Calculated properties

Formula & Symmetry & Case & Method & Ionization potential [eV] \\
\hline
MgMn2O4 & I41/amd & (001) surface, ending in half a plane of Mg over Mn2O4, from the bulk band edges & r2SCAN+U & 5.6 \\
tetragonal Hf$_2$Pd$_2$InSb & I$\bar{4}$2d & (101) face, outermost layer a half-occupied layer of Pd, subsurface HfSb, from the bulk band edges & HSE & 4.2 \\
rhombohedral Ba$_2$CaB$_6$O$_{12}$ & R$\bar{3}$c & (10$\bar{1}$4) face, outermost layer O (out of BaO), subsurface Ba (out of BaO) and B, from the bulk band edges & r²SCAN & 7.0 \\
orthorhombic CsSCN & Pnma & (010) face, outermost layer CsSCN, subsurface CsSCN, from the bulk band edges & HSE & 6.0 \\
BaCoO2 & P3121 & (10-10) surface, ending in half a plane of CoO over CoO, from the bulk band edges & r2SCAN+U & 4.2 \\
HgF2 & Fm-3m & (331) surface, ending in F over Hg, from the bulk band edges & r²SCAN & 7.9 \\
monoclinic WCoSr2O6 (0 1 0) surface & - & O termination above O, from the bulk band edges & r2SCAN+U & 6.0 \\
wurtzite-stannite Cu2CdGeS4 & Pmn21 & (110) surface, ending in CdS over CuS, from the bulk band edges & r²SCAN & 4.9 \\